Relaxed structures from a DFT study of an ordered monolayer of the thiol C6H5F9S (R-SH → RS* + H*, R = 1H,1H,2H,2H-perfluorohexyl, H* on a surface anion) on bare rutile TiO2(110)

They can include metastable forms, forms that only their symmetry keeps from distorting, and reference structures, such as a clean host or a free molecule. Many lattices were held, and may come from another functional. Learned potentials proposed many of the starting structures, and made any amorphous part.

A slab (12 C, 18 F, 20 H, 65 O, 2 S and 30 Ti atoms), relaxed in rev-vdW-DF2 with the first 45 atoms held:
147
Lattice="3.3121 10.4601 0 -8.5913 1.7433 0 0 0 36" pbc="T T F"
H -7.898 2.247 1
H -5.517 3.991 1
H -3.136 5.734 1
H -0.756 7.477 1
H 1.625 9.221 1
H -4.771 1.511 1.433
O -6.107 3.325 1.391
H -2.391 3.255 1.433
H -0.01 4.998 1.433
O -3.727 5.068 1.391
O -1.346 6.812 1.391
H -6.221 8.485 1.433
O 1.035 8.555 1.391
H -3.84 10.228 1.433
O -5.176 12.042 1.391
O -4.296 0.872 2.001
O -1.915 2.615 2.001
O 0.466 4.358 2.001
O -5.745 7.845 2.001
O -3.364 9.588 2.001
Ti 0 0 3.27
O -6.651 1.591 3.27
Ti -3.105 1.743 3.27
O 0.441 1.895 3.27
O -4.271 3.335 3.27
Ti -6.211 3.487 3.27
Ti -0.725 3.487 3.27
O -1.89 5.078 3.27
Ti -3.83 5.23 3.27
Ti 1.656 5.23 3.27
O -5.77 5.382 3.27
O 0.491 6.821 3.27
Ti -1.449 6.973 3.27
O -3.389 7.125 3.27
Ti -4.555 8.717 3.27
Ti 0.931 8.717 3.27
O -1.008 8.869 3.27
O -5.72 10.308 3.27
Ti -2.174 10.46 3.27
O 1.372 10.612 3.27
O -4.296 0.872 4.538
O -1.915 2.615 4.538
O 0.466 4.358 4.538
O -5.745 7.845 4.538
O -3.364 9.588 4.538
O -6.184 3.48 5.302
O -3.823 5.213 5.294
O -1.405 6.981 5.301
O 0.95 8.698 5.315
O -5.26 12.191 5.311
Ti -2.619 6.102 6.366
O 0.036 2.448 6.55
Ti -7.343 2.651 6.542
Ti 2.139 9.572 6.491
O -2.337 0.706 6.555
Ti -1.896 2.611 6.599
O -3.838 2.765 6.561
Ti -5.062 4.299 6.61
Ti 0.478 4.365 6.641
O -1.463 4.509 6.562
O -6.168 5.941 6.566
O 0.917 6.245 6.594
O -3.782 7.682 6.562
Ti -0.17 7.885 6.628
O -1.408 9.425 6.572
O -5.289 9.73 6.581
Ti -0.975 11.315 6.586
O -2.909 11.473 6.554
Ti -5.716 7.819 6.684
Ti -3.359 9.587 6.653
O -6.199 3.478 7.849
O -3.805 5.245 7.841
O -1.458 6.957 7.857
O 0.95 8.716 7.88
O -5.234 12.171 7.851
O -1.892 2.603 8.547
O -4.301 0.881 8.55
O 0.476 4.333 8.568
O -5.713 7.819 8.592
O -3.357 9.591 8.584
Ti -8.561 1.753 9.638
Ti -3.803 5.191 9.625
Ti -1.435 6.959 9.649
Ti -3.103 1.725 9.725
O 0.443 1.851 9.949
O -4.219 3.34 9.929
O 0.462 6.807 9.949
O 1.436 10.629 9.877
O -6.647 1.602 10.048
Ti -0.613 3.523 9.968
O -1.901 5.076 9.999
Ti -6.906 6.999 10.023
O -3.353 7.065 10.026
Ti 0.96 8.723 10.008
O -1.019 8.812 9.971
O -5.713 10.348 10.04
Ti -2.257 10.39 9.989
O -5.692 5.351 10.053
Ti -4.552 8.667 10.055
Ti -6.183 3.491 10.218
O 0.486 4.337 11.131
O -0.9 11.292 11.144
O -1.899 2.558 11.157
O -5.753 7.848 11.168
O -3.344 9.561 11.155
H -0.422 10.679 11.784
H -2.289 2.969 11.954
H -4.183 5.732 12.272
S 0.678 8.919 12.369
S -6.138 3.318 12.508
H -5.531 10.514 12.706
H 2.518 10.481 12.658
H -6.657 5.65 12.825
F -1.744 5.927 12.969
C 2.285 9.472 13.046
C -5.955 4.957 13.305
C -4.562 5.589 13.296
F -3.238 3.593 13.521
H -4.64 6.603 13.727
F -3.47 10.937 13.905
F 0.849 6.048 14.025
C -3.526 4.833 14.102
F -0.652 3.748 14.156
C -2.168 5.594 14.237
H -6.288 4.8 14.342
F -4.209 0.942 14.575
C 2.174 9.506 14.573
F -8.236 2.614 14.842
C -1.006 4.814 14.935
F -2.403 6.75 14.927
H 1.348 10.168 14.873
H 1.958 8.504 14.971
C 0.303 5.632 15.189
C -3.915 10.937 15.199
C -5.207 11.803 15.298
F -3.994 4.565 15.365
F -1.415 9.469 15.493
F -4.253 9.644 15.525
C -1.344 10.804 15.703
F 1.196 4.826 15.816
F 0.078 6.705 15.978
F -1.434 4.357 16.146
C -2.735 11.371 16.131
F -5.936 2.272 16.151
F 3.093 10.169 16.648
F -0.445 11.038 16.688
F -2.983 10.934 17.398
